Computed values

m-hafnium oxide, H-H pair (H_i–H_i), defect charge of 0 by r²SCAN → Bader charge of one Hf atom 2.0 Å from the defect center 2.63 e, average net Bader charge of 2 oxygen atoms at a distance of 2.1 Å from the defect centre -1.29 e, average Bader charge of 2 O atoms 2.2 Å from the defect center (lower-valued of 2 types at that distance) -1.33 e, q_Bader(O) for one atom 2.2 Å from the defect center (higher of 2 distinct values at this distance) -1.29 e, Bader charge of one O atom 2.6 Å from the defect center -1.35 e, average net Bader charge of 2 hafnium atoms at a distance of 2.7 Å from the defect centre 2.65 e
bare Cu(111) surface, Hf atom (bonded to 4 I, and to 4 Cu of the surface) of intact adsorbed HfI4, adsorbed at a surface density of 1.14 × 10¹⁴ per cm² by r²SCAN on r²SCAN+rVV10 geometries → ground-state Bader charge of Hf 1.76 e, Q_Bader of Hf (final state, incl. core-hole charge) 1.30 e, Bader electrons gained by the adsorbate upon core-hole creation (overestimates the charge transfer) 1.22
TiN(001)/HfO2(010)/TiN(001) heterostructure with HfO2 in the monoclinic phase, Hf atom (bonded to 5 O at 2.06 to 2.28 Å, 1 F at 2.10 Å and 1 N at 2.45 Å; bonded to the added F; 2.6 Å into the monoclinic HfO2(010) from the electrode's outer plane) at F on O's site (2.1 Å into the monoclinic HfO2(010) from the electrode's outer plane) in a stack by r²SCAN (remark: one small model of the interface; the stack has a lower, rebuilt form; includes a wider rearrangement of the stack; atoms move off their sites) → ground-state Bader charge of Hf 2.67 e, electron gain on the core-hole atom in bands within about 1 eV of the Fermi level 0.64
β-Si3N4 (0001) with surface densities of 6.0 nm⁻² for NH2 and 6.0 nm⁻² for NH, Hf atom (in Cl3Hf; bonded to 3 Cl, and to 4 N of the surface) of the adsorbed product of the step N-H* + HfCl4 → N-HfCl3* + HCl, adsorbed at a surface density of 0.67 × 10¹⁴ per cm² by r²SCAN on r²SCAN+rVV10 geometries (remark: the product may have lower forms) → ground-state Bader charge of Hf 2.46 e
a-SiO2 (4.1 F/nm²), Hf atom (in C4H12HfO4; bonded to 4 O, and to O of the surface) of reacted Hf(OMe)4 (split into C3H9HfO3 (on O) and CH3O (on Si)), adsorbed at a surface density of 0.69 × 10¹⁴ per cm² by r²SCAN on r²SCAN+rVV10 geometries (remark: one small patch, and a learned potential made the glass; the surface is metastable, as it has a lower form; other products may be lower) → ground-state Bader charge of Hf 2.57 e, Q_Bader of Hf (final state, incl. core-hole charge) 2.73 e, Bader electrons gained by the adsorbate upon core-hole creation (overestimates the charge transfer) 0.21
HfZrO4 (Pc), F on O's site, polar orthorhombic phase, Hf and Zr in alternate (001) planes, charge +1, on the O site with 2 Hf at 2.04 to 2.13 Å and 1 Zr at 2.17 Å, atom: Hf with 6 O at 2.09 to 2.21 Å and 1 F at 2.14 Å, 2.1 Å from the defect by r²SCAN → ground-state Bader charge of Hf 2.67 e, shift in the QTAIM atomic charge of Hf from its value in the defect-free crystal 0.01 e
monoclinic HfO2(010) between W(110) electrodes, Hf atom (bonded to 5 O at 2.02 to 2.50 Å and 1 W at 2.92 Å; 2.5 Å into the monoclinic HfO2(010) from the electrode's outer plane) in a stack by r²SCAN (remark: one small model of the interface) → ground-state Bader charge of Hf 2.24 e, electron gain on the core-hole atom in bands within about 1 eV of the Fermi level 0.47
amorphous HfO2 between TaN(001) electrodes with 4.8 more O per nm², Hf atom (bonded to 5 O at 2.01 to 2.15 Å; 3.6 Å into the amorphous HfO2 from the electrode's outer plane) in a stack by r²SCAN (remark: one small model of the interface; the stack has a lower, rebuilt form) → ground-state Bader charge of Hf 2.68 e
H-terminated Si0.5Ge0.5(100)-(2×1) (one H per dimer atom), Hf atom (bonded to H and 4 Br) of intact adsorbed HfBr4, adsorbed at a surface density of 0.82 × 10¹⁴ per cm² by r²SCAN on r²SCAN+rVV10 geometries (remark: one random arrangement of the alloy; less sure, as electrons probably drifted into a level that the hole pulls down) → Q_Bader of Hf (final state, incl. core-hole charge) 2.03 e, Bader electrons gained by the adsorbate upon core-hole creation (overestimates the charge transfer) 0.21
HfSiO4 (I41/amd), P on Si's site, charge +1, atom: Hf with 8 O at 2.10 to 2.35 Å, 3.0 Å from the defect by r²SCAN → ground-state Bader charge of Hf 2.74 e, shift in the QTAIM atomic charge of Hf from its value in the defect-free crystal 0.00 e